Calculated properties

Crystal & Space group & Case & Theory & Remark & Result \\
\hline
monoclinic HfO2 & P21/c & Y on Hf's site next to interstitial H, charge 0, C1 symmetry, local vibrational mode: the highest of 2, mainly a stretch of O-H & DFT (r2SCAN) & - & harmonic vibrational wavenumber 3521 cm-1; harmonic frequency with the defect's H replaced by D 2559 cm-1; ω_harm (¹⁶O→¹⁸O, one O at 0.98 Å from defect H) 3510 cm-1 \\
(110) facet of NiAl, Al/Ni-terminated, with adsorbed NH₂ & - & slab area 0.94 × 10⁻¹⁴ cm² per cell & rev-vdW-DF2 & - & work function at a coverage of 8.5 per nm² 2.79 eV; mean Bader charge per adsorbate at 8.5 per nm² -0.71 e \\
polar orthorhombic (Pca21) Hf0.5Zr0.5O2 with Gd on 3.12% of the cation sites, Sc on 3.12% of the cation sites and compensating vacancies on 1.56% of the O sites & - & stress-free, one quasi-random Hf15Zr15GdScO63 cell & DFT (PBEsol) & not checked against measurements & unit-cell edge length a 5.243 Å; b-axis lattice parameter 5.041 Å; lattice parameter c 5.076 Å \\
bare Ru(0001) & - & reaction [C4H7O]* + Hf(NMe2)4 → NMe2* + [C4H7O]Hf(NMe2)3* (Hf(NMe2)4 = tetrakis(dimethylamido)hafnium) at a full inhibitor layer of butanal (bound by butanal → C4H7O* + ½ H2; 3.8 per nm²), 1.57 nm² cell, gas at 10 Pa & transition-state theory on rev-vdW-DF2//r2SCAN+rVV10 & not checked against measurements; from a constrained structure, not a true saddle; the product can fall back, so it assumes a further step that takes 1 s; with estimated vibrations & base-10 logarithm of the per-site net rate in s⁻¹ at 150 °C, assuming no competing reactions -19.8; base-10 logarithm of the per-site net rate in s⁻¹ at 250 °C, assuming no competing reactions -19.8; base-10 logarithm of the per-site net rate in s⁻¹ at 350 °C, assuming no competing reactions -19.8 \\
bare W(110) & - & methoxo(methyl)bis(methylcyclopentadienyl)hafnium adsorbed on a full inhibitor layer of ethanol (bound by EtOH → C2H5O* + ½ H2; 6.7 per nm²), less one molecule per cell,, 1.48 nm² cell, gas at 10 Pa & transition-state theory on r2SCAN+rVV10 & not checked against measurements; the reference layer relaxed to a lower form; with estimated vibrations & common logarithm of the fraction of sites occupied by the intact molecule at equilibrium at 250 °C, disregarding reactions -8.8 \\
amorphous phase of In-Ga-Zn-O with 1:1:4 cation stoichiometry & - & Zn atom (bonded to 4 O; 3.77 Å from the defect) at an O vacancy holding one H (charge +1; as H on metal; the missing O was bonded to 4 Zn; nearest metals Zn at 1.9 Å, Zn at 2.1 Å, Zn at 2.4 Å, Zn at 2.8 Å and Zn at 2.9 Å) & DFT (r2SCAN) & not checked against measurements; a learned potential made the glass; without the cell's charged background, about 0.2 eV higher per unit of positive charge; with the core hole its sign may differ & Zn 1s binding energy shift in the initial-state approximation, relative to the Zn mean in the pristine film 0.25 eV; initial-state Zn 1s core-level shift (CLS) from the same atom's binding energy in the pristine structure -0.03 eV \\
the gas-phase dissociation InF3(SMe2) → InF2(SMe2) + F & - & - & r2SCAN-D4//ωB97X-D3(BJ) & not checked against measurements & bond dissociation energy at 0 K 4.62 eV \\
tungsten silicide & I4/mmm & C11b structure, equibiaxial tension in the (001) plane, out-of-plane stress relaxed & DFT (r2SCAN) & - & out-of-plane strain at 0.8% biaxial strain -0.3 %; out-of-plane strain at 2% biaxial strain -0.6 %; out-of-plane strain at 4% biaxial strain -1.1 %; out-of-plane strain at 6% biaxial strain -1.6 %; out-of-plane strain at 8% biaxial strain -2.0 %; out-of-plane strain at 10% biaxial strain -2.4 % \\
SrTiO₃ (perovskite, 8 f.u. cell, 6 Ca in place of Sr) & - & P42mc, one SQS, σij = 0 & r2SCAN+rVV10 & not checked against measurements & VBM O fraction 0.95; normalised weight w_Ti at the conduction band edge 0.94 \\
gaseous RhF2⁻ & - & anion of: rhodium difluoride & ωB97M-V//ωB97X-D3(BJ) & - & spin multiplicity of the ground state 3 \\
monoclinic (P21/c) ZrO2 with Al on 12.5% of the cation sites and F on 6.25% of the anion sites & - & stress-free, one quasi-random Zr28Al4O60F4 cell & r2SCAN+rVV10 & not checked against measurements & bulk modulus (Voigt–Reuss–Hill average) 202 GPa; Hill average of the shear modulus, μH 84 GPa \\
gaseous PGMEA & - & name: 1-methoxy-2-propyl acetate & binary-encounter-Bethe (BEB) theory on Hartree-Fock orbitals with an ωB97M-V threshold & not checked against measurements & electron-impact ionization rate constant (Maxwellian EEDF, Te = 2 eV) 1.9e-16 m³/s; electron-impact ionization rate constant (Maxwellian EEDF, Te = 3 eV) 1.9e-15 m³/s; electron-impact ionization rate constant (Maxwellian EEDF, Te = 5 eV) 1.6e-14 m³/s; electron-impact ionization rate constant (Maxwellian EEDF, Te = 10 eV) 1e-13 m³/s \\
AlTiN₂ & I4₁/amd & point defect Ru_N, atomically ordered alloy & optB86b-vdW on r2SCAN geometries & not checked against measurements & heat of solution of ruthenium (references: bulk Ru, N₂) 9.03 eV \\
zincblende Al₀.₆₇Sc₀.₃₃N with 12.5% Ge and 4.17% charge-compensating vacancies on the cation sublattice & - & fully relaxed, single Al₂₄Sc₁₆Ge₆N₄₈ SQS & r2SCAN+rVV10 & - & effective coordination number of N 3.6; mean interatomic distance from N to its bonded neighbors 1.940 Å \\
electron-impact ion-pair formation from gas-phase SiHI₂ giving SiHI⁺ and I⁻ & - & - & r2SCAN-D4//ωB97X-D3(BJ) & not checked against measurements & thermodynamic threshold (T = 0 K) 7.75 eV \\
t-Hf₀.₅Zr₀.₅O₂ (101) slab in vacuum (P42/nmc, 3 cation layers) & - & indexed with a = 3.6 Å, b = 3.6 Å, c = 5.2 Å, alternating Hf/Zr layers, coverage of 4 H₂O per 45 Å² surface cell on each side & r2SCAN+rVV10 & this method missed its lab check; it may have no barrier to the lower form; only metastable & surface energy γ (mean of both faces, relative to the crystal and free H2O at 0 K) -0.3 J m⁻²; mean H₂O uptake energy per molecule, relative to the adsorbate-free film (negative if downhill) -1.263 eV \\
the gas-phase ion-pair formation e⁻ + PhCF3 → C7H5F2⁺ (SMILES F[C](F)c1ccccc1) + F⁻ + e⁻ & - & parent molecule: trifluoromethylbenzene & r2SCAN-D4//ωB97X-D3(BJ) & not checked against measurements & thermodynamic threshold (T = 0 K) 8.53 eV \\
isolated neutral N–Bi diatomic system & - & zero of energy at infinitely separated atoms, lowest electronic state obtained & scalar-relativistic ωB97M-V & not checked against measurements; lacks spin-orbit coupling, which matters here & interaction energy at a separation of 0.8 Å 193.7 eV; interaction energy at a separation of 0.9 Å 121.8 eV; interaction energy at a separation of 1 Å 77.52 eV; interaction energy at a separation of 1.1 Å 48.17 eV; interaction energy at a separation of 1.2 Å 28.63 eV; interaction energy at a separation of 1.3 Å 15.90 eV \\
α-dicobalt silicide & - & - & rev-vdW-DF2 & a lower electronic state may exist & highest phonon wavenumber, LO-TO splitting not included 412 cm-1; E_ZPE 0.047 eV atom⁻¹; molar vibrational entropy at 298 K (per mole of formula units) 70.3 J/(mol K) \\
ScF₃(s) & Pm-3m & etch reaction ScF3(s) + HCOOH(g) → ScF2(HCOO)(g) + HF(g) & RPBE//r2SCAN+rVV10 & only r2SCAN+rVV10 has a lab check's verdict & total reaction energy per atom removed 2.28 eV \\
elementary step SiH₃SiH₂SiH₂* → SiH₂SiH₂* + SiH₃* on NiSi(111) with mixed Ni/Si termination & - & - & RPBE//rev-vdW-DF2 & not checked against measurements & ΔrE for separately adsorbed species -1.04 eV \\
α-cristobalite SiO₂(101) surface with a single-silanol density of 4.9 nm⁻² & - & reaction O-WF5* + AlHMe2 → O-WHF4* + AlMe2F (ligand swap with a co-reactant; following O-H* + WF6 → O-WF5* + HF; the grafted W is bonded to one O of the surface), slab model with a 1.63 nm² lateral cell & r2SCAN+rVV10 & not checked against measurements & adsorption energy of the reactant before it reacts (negative values mean binding) -1.39 eV; energy of the separated products relative to the separated reactants -0.28 eV; energy of the separated products relative to the separated reactants, at the best site found -0.42 eV; E(adsorbed products) − E(separated reactants), before desorption -1.93 eV; ΔE_des of the gaseous product 1.65 eV \\
isolated neutral Tc–Sn diatomic system & - & zero of energy at infinitely separated atoms, lowest electronic state obtained & scalar-relativistic CCSD(T) & not checked against measurements & interaction energy at a separation of 1.8 Å 6.846 eV; interaction energy at a separation of 2.2 Å -1.252 eV; interaction energy at a separation of 2.4 Å -2.022 eV \\
bond scission of adsorbed COOH that gives CO₂* and H* on molybdenum (111) & - & - & rev-vdW-DF2 & - & breaking O-H bond distance at the TS 1.24 Å; magnitude of the imaginary vibrational wavenumber at the saddle point, slab kept rigid 1348 cm-1; Bader charge on the adsorbate in the transition state (net) -1.15 e; ZPE correction to Ea,fwd -0.20 eV \\
o-trizirconium tetranitride & - & - & optB88-vdW//rev-vdW-DF2 & not checked against measurements & ΔEf -1.8 eV atom⁻¹ \\
clean Ta(110) surface & - & O atom (in CH3O; bonded to C, and to 3 Ta of the surface) of reacted MeOH (split into CH3O (on Ta) and H (on Ta)), 0.81 nm⁻² coverage & r2SCAN ΔSCF on r2SCAN+rVV10 geometries & not checked against measurements; other products may be lower & core-level O 1s binding-energy shift (relative to O bonded to H and C in gaseous MeOH, after adding the adsorbate-free surface's work function) -1.76 eV; initial-state part of the O 1s shift (relative to O bonded to H and C in gaseous MeOH, after adding the adsorbate-free surface's work function) 2.62 eV; final-state (screening) part of the O 1s shift (relative to O bonded to H and C in gaseous MeOH, after adding the adsorbate-free surface's work function) -4.38 eV \\
isolated neutral Co–Kr diatomic system & - & head-on impact, CM-frame energies, lowest electronic state obtained & scalar-relativistic Hartree-Fock & not checked against measurements & distance of closest approach at 1 eV 2.614 Å; distance of closest approach at 3 eV 2.111 Å; distance of closest approach at 10 eV 1.666 Å; distance of closest approach at 30 eV 1.339 Å; distance of closest approach at 100 eV 1.031 Å; distance of closest approach at 300 eV 0.804 Å \\
monoclinic zirconium(IV) oxide & P2₁/c & point defect Fᵢ & DD-RSH-CAM & the guest may have taken a host atom's site & distance between F and its nearest neighbor Zr in the +3 charge state 2.19 Å; distance between F and its nearest neighbor Zr in the +1 charge state 2.16 Å \\
polar orthorhombic ZrO₂ containing Sn on 3.12% of cation sites and uncompensated V_O on 1.56% of O sites & - & fully relaxed, single Zr₃₁SnO₆₃ SQS & r2SCAN+rVV10 & not checked against measurements & mean static dielectric constant at fixed strain 25.6; one third of the trace of the optical dielectric tensor 5.15; εaa(0) at fixed strain, a being the long axis 21.8; clamped static relative permittivity along b 26.9; clamped static relative permittivity along the polar axis c 28.0 \\
W6 cluster on freestanding monolayer MoS₂ with one in 16 top S atoms missing & - & most favorable adsorption geometry found, cluster unreacted with the surface & rev-vdW-DF2 & the same calculation in r2SCAN+rVV10 missed its lab check; each separated part has a vacancy of its own & energy released per atom when isolated adatoms aggregate into the cluster (positive if exothermic) 0.96 eV \\
β-ZrF4(100) & - & reaction Zr* + pyridine(g) → Zr(py)* (py = pyridine) at a top Zr atom (originally bonded to 6 F), 1.54 nm² cell & rev-vdW-DF2//r2SCAN+rVV10 & not checked against measurements & energy change on ligand uptake -1.54 eV \\
perovskite CaTiO3 with 2 Y for Ca and 2 Al for Ti in 8 formula units & - & one quasi-random cell, stress-free, space group P1, pseudocubic axes a ≤ b ≤ c, single domain at 0 K and fixed strain & DFT-LDA & the same calculation in r2SCAN+rVV10 missed its lab check; the perovskite cell's tilts and polarity may come from its cation order; the cell is polar, so this may be a frozen ferroelectric's response; r2SCAN+rVV10 overestimates undoped CaTiO3's permittivity & a-axis relative permittivity between −1 and +1 MV/cm 56.8; induced polarization P_ind (1 MV/cm, E ∥ a, stiffer sense) 4.94 μC/cm²; energy storage density at 1 MV/cm along the a axis, in the stiffer sense 2.43 J/cm³; P_ind at 1 MV/cm along the more polarizable of +a and −a 4.95 μC/cm²; energy-storage density W at E = 1 MV/cm (E ∥ a, softer sense) 2.42 J/cm³ \\